DFT results

C5H4AgN5O4 (space group P21/c); r2SCAN+rVV10; electrons per atom (filled shells, Ag 4d) 9.8; band centre from the valence band top (filled shells, Ag 4d) -1.93 eV; electrons per atom (filled shells, C 2p) 2.3; band centre from the valence band top (filled shells, C 2p) -6.29 eV; electrons per atom (filled shells, O 2p) 4.5; band centre from the valence band top (filled shells, O 2p) -4.40 eV
Rh6LaSiAs3 (space group P-6m2); r²SCAN; electrons per atom (filled shells, La 5d) 2.2; band centre from the Fermi level (filled shells, La 5d) -3.56 eV; electrons per atom (filled shells, La 4f) 0.2; band centre from the Fermi level (filled shells, La 4f) -2.26 eV; electrons per atom (filled shells, Rh 4d) 8.3; band centre from the Fermi level (filled shells, Rh 4d) -3.01 eV
Ir5Fe2V (space group Fmm2); r²SCAN; electrons per atom (filled shells, V 3d) 3.9; band centre from the Fermi level (filled shells, V 3d) -2.39 eV; electrons per atom (filled shells, Fe 3d) 6.5; band centre from the Fermi level (filled shells, Fe 3d) -3.50 eV; electrons per atom (filled shells, Ir 5d) 7.9; band centre from the Fermi level (filled shells, Ir 5d) -3.76 eV
ordered BiSb0.5As1.5 (space group Pmmn); r2SCAN+rVV10; electrons per atom (filled shells, Sb 5p) 2.8; band centre from the Fermi level (filled shells, Sb 5p) -3.93 eV; electrons per atom (filled shells, As 4s) 1.8; band centre from the Fermi level (filled shells, As 4s) -10.75 eV; electrons per atom (filled shells, As 4p) 3.6; band centre from the Fermi level (filled shells, As 4p) -3.03 eV
Ag3Te2 (space group P-421m); r2SCAN+rVV10; electrons per atom (filled shells, Ag 4d) 9.8; band centre from the Fermi level (filled shells, Ag 4d) -4.40 eV; electrons per atom (filled shells, Te 5s) 1.9; band centre from the Fermi level (filled shells, Te 5s) -11.39 eV; electrons per atom (filled shells, Te 5p) 4.6; band centre from the Fermi level (filled shells, Te 5p) -2.76 eV
BiAgCa (space group Pnma); r2SCAN+rVV10; electrons per atom (filled shells, Ag 4d) 9.9; band centre from the Fermi level (filled shells, Ag 4d) -5.37 eV; electrons per atom (filled shells, Bi 6s) 1.8; band centre from the Fermi level (filled shells, Bi 6s) -11.55 eV; electrons per atom (filled shells, Bi 6p) 4.6; band centre from the Fermi level (filled shells, Bi 6p) -2.81 eV
Cu2Sb2S5 (space group C2/m); r2SCAN+rVV10; electrons per atom (filled shells, Cu 3d) 9.5; band centre from the Fermi level (filled shells, Cu 3d) -2.54 eV; electrons per atom (filled shells, Sb 5s) 1.8; band centre from the Fermi level (filled shells, Sb 5s) -8.72 eV; electrons per atom (filled shells, Sb 5p) 2.5; electrons per atom (filled shells, S 3p) 4.6
ordered Na0.8Li0.2Bi (space group P4/mmm); r2SCAN+rVV10; electrons per atom (filled shells, Bi 6s) 1.9; band centre from the Fermi level (filled shells, Bi 6s) -10.67 eV; electrons per atom (filled shells, Bi 6p) 3.7; band centre from the Fermi level (filled shells, Bi 6p) -2.22 eV